Computed values

DFT-PBEsol gives the (001) face of ZnSiO3 (zinc metasilicate) (space group #12) (16.6 Å thick film) a mean distance to the closest neighbouring atom of 1.768 Å, a slab thickness d between the centres of the outermost atoms of 15.25 Å and a separation of the closest pair of atoms of 1.655 Å.
DFT-PBE predicts that a Ta3Ge5Si(001) slab (space group #5) (13.5 Å thick film) has a mean distance to the closest neighbouring atom of 2.594 Å, a slab thickness d between the centres of the outermost atoms of 12.14 Å and a separation of the closest pair of atoms of 2.535 Å.